1. MnZrF₆ (Fm3̄m, no. 225), using the MnTiF₆ cell parameters: DD-r2SCANH calculated band gap 8.5 eV
2. GeSb₄Se₇ (P3̄m1, no. 164): rVV10 (remark: without LO-TO splitting) highest zone-center phonon 194 cm-1
3. Be₃Mn₃Se₄Te₂ (P3m1, no. 156): r2SCAN+rVV10 (remark: not the ground state) magnetic moment 1.2 μB/atom
4. In₂Te (P3̄m1, no. 164): PBEsol density of states within about 0.2 eV of the Fermi level 0.348 states/eV per atom
5. Pd₃Cu₂In (P6̄m2, no. 187): PET-OMat-S (machine-learned potential) shear modulus (Hill average) 37.41 GPa, Young's modulus (Hill average) 101.9 GPa, elastic constant C11 160.1 GPa, elastic constant C12 106.3 GPa, elastic constant C13 93.57 GPa, elastic constant C33 204.9 GPa
6. SrGeP₂ (I4̄2d, no. 122): HSE06 density 3.800 g/cm³, mean distance to the nearest neighbour 2.502 Å, lattice constant a 6.939 Å, lattice constant c 8.066 Å, mean distance from the Sr site to its 4 nearest neighbours 3.063 Å
7. Li2KI3 (P-4m2), at 4 GPa: HSE06 calculated band gap 4.9 eV
8. LiBiS2 (R-3m), +0.75% biaxial strain in the (0001) plane: PBEsol energy relative to the unstrained cell 0.753 meV/atom, mean in-plane stress, positive in tension 0.801 GPa
9. Nb₂BSb (P6₃/mmc, no. 194): r2SCAN+SOC density of states within about 0.2 eV of the Fermi level 0.332 states/eV per atom
10. Cs₄Zn₄AsP₃ (Imm2, no. 44): HSE06 density 4.529 g/cm³, mean distance to the nearest neighbour 2.853 Å, lattice constant a 4.168 Å, lattice constant b 23.41 Å, lattice constant c 7.222 Å, mean distance from P to its 3 nearest neighbours 2.393 Å
11. Rb₂Na₂MgZn₃P₄ (Fmm2, no. 42): PET-OMAD-S (machine-learned potential) formation energy -0.4 eV/atom
12. GaAl₃N₂Sb₂ (P4̄m2, no. 115): SCAN+rVV10 density of states within about 0.2 eV of the Fermi level 0.205 states/eV per atom
13. Au8SnSi (P-42m): PET-OMat-S (machine-learned potential) formation energy 0.0 eV/atom
14. Zr4CdGa (I422), -2% uniaxial strain along [110]: MACE-MPA-0 (machine-learned potential) lowest optical phonon at the zone centre (negative if imaginary) 50.80 cm⁻¹
15. Ta₂Si (P3̄m1, no. 164): HSE06 volume 17 Å³/atom
16. RbKNa2SeS (Imm2): SevenNet-0 (machine-learned potential) shear modulus (Hill average) 9.64 GPa, Young's modulus (Hill average) 24.82 GPa, highest zone-centre vibration of the computed cell 195.7 cm⁻¹, energy of mixing from RbKNa2Se2 and RbKNa2S2 in the P4mm structure 3.002 meV/atom, Poisson's ratio (Hill average) 0.287, longitudinal speed of sound in a polycrystal 3.494 km/s
17. CoWN₂ (P6₃mc, no. 186): r2SCAN (remark: not the ground state) lowest optical phonon at the zone centre (negative if imaginary) 35.09 cm⁻¹
18. Sr₆S₅Se (C2/m, no. 12): PBEsol volume 27 Å³/atom
19. CuAlTe₂ (R3m, no. 160), uniaxial [11̄00] strain of +4.5%, laterally clamped: PET-OMAD-S (machine-learned potential) (remark: without LO-TO splitting) highest zone-center phonon 350 cm-1
20. CsScCdF₆ (P312, no. 149): PBEsol shear modulus (Hill average) 9.86 GPa, Young's modulus (Hill average) 26.39 GPa, elastic constant C11 57.08 GPa, elastic constant C12 36.02 GPa, elastic constant C13 16.56 GPa
21. La₃Au (P4/mmm, no. 123): WC density of states within about 0.2 eV of the Fermi level 1.510 states/eV per atom, mean Fermi velocity 2.877 10⁵ m/s
22. AsFCl₂ (Cm, no. 8): HSE06+D3(BJ) (remark: doubtful: it relaxed to a cell whose proportions differ from the given one's by over 8%) electron effective mass 1.10 m_e
23. Nb3MoRu2 (Cmmm), -1.5% biaxial strain in the (001) plane: r2SCAN (remark: without LO-TO splitting) highest zone-center phonon 267 cm-1
24. Mo3N (R-3c): r2SCAN resistivity from phonons at 300 K (in the basal plane) 48.13 μΩ cm, resistivity from phonons at 300 K (along c) 33.22 μΩ cm, electron-phonon coupling constant λ 0.867, electrons' mean free path at 300 K 2.355 nm